DFT results

r2SCAN gives zircon-type ScVO<sub>4</sub> a depth of the self-trapped hole's level of 0.72 eV and a hole self-trapping energy of 0.23 eV.
r2SCAN predicts that CsYMo2O8 (P2/c) has a depth of the self-trapped hole's level of 2.10 eV, a hole self-trapping energy of 0.73 eV and a depth of the level of a hole self-trapped on O of 2.10 eV.
r2SCAN predicts that CuMg2GaS4 (I-42m) has a depth of the self-trapped hole's level of 0.31 eV and a hole self-trapping energy of 0.10 eV.
r2SCAN predicts that ZrMo<sub>2</sub>O<sub>8</sub> (Pmn2<sub>1</sub>) has a depth of the self-trapped hole's level of 2.79 eV, a hole self-trapping energy of 0.96 eV and a depth of the level of a hole self-trapped on O of 2.79 eV.
r2SCAN predicts that SrZrO<sub>3</sub> (Pnma) has a depth of the self-trapped hole's level of 1.62 eV and a hole self-trapping energy of 0.578 eV.
r²SCAN+rVV10 gives La<sub>2</sub>O(CN<sub>2</sub>)<sub>2</sub> (C2/c) a depth of the self-trapped hole's level of 1.07 eV and a hole self-trapping energy of 0.30 eV.
r2SCAN predicts that Mg<sub>2</sub>InAsN<sub>4</sub> (Pmn2<sub>1</sub>) has a depth of the self-trapped hole's level of 0.65 eV and a hole self-trapping energy of 0.15 eV.
r2SCAN gives Na<sub>2</sub>ZnS<sub>2</sub> (Ibam) a depth of the self-trapped hole's level of 1.02 eV and a hole self-trapping energy of 0.22 eV.
r2SCAN predicts that ScTaO4 (P21/c) has a depth of the self-trapped hole's level of 1.98 eV and a hole self-trapping energy of 0.726 eV.
r2SCAN predicts that Nd<sub>3</sub>HoO<sub>6</sub> (R-3) has a depth of the self-trapped hole's level of 1.17 eV and a hole self-trapping energy of 0.47 eV.
r2SCAN predicts that X2-Y2SiO5 (C2/c) has a depth of the self-trapped hole's level of 2.52 eV and a hole self-trapping energy of 0.978 eV.
r²SCAN+rVV10 gives C<sub>4</sub>S<sub>2</sub>F<sub>12</sub> (P2<sub>1</sub>/c) a depth of the self-trapped hole's level of 3.45 eV and a hole self-trapping energy of 1.09 eV.